compound, symmetry, system, method, off-diagonal share of the lattice thermal conductivity at 300 K in an MLIP-based BTE calculation [%], "τ_4ph⁻¹/τ_tot⁻¹ for heat-carrying phonons at T = 300 K (machine-learned potential, Boltzmann equation) [%]", "phonon mean free path at 50% cumulative lattice thermal conductivity at 300 K (BTE, machine-learning potential) [nm]", "aa component of the lattice thermal conductivity tensor at 300 K (phonon Boltzmann equation, ML interatomic potential) [W/m·K]", "lattice contribution to the thermal conductivity along b at 300 K (Boltzmann transport, ML interatomic potential) [W/m·K]", lattice thermal conductivity along [001] at 300 K obtained by solving the BTE with MLIP force constants [W/m·K]
Ag4Ni2Te2O9, Cm, temperature: 300, "Boltzmann equation in PET-OMat, on a structure that the potential relaxed and DFT didn't", 32.19, 16.8, 2.9, 1.25, 1.12, 0.59